Computed values

Ba3Sb2O8 (R-3m)
functional: DD-RSH-CAM with spin-orbit coupling
theoretical band gap: 6.41 eV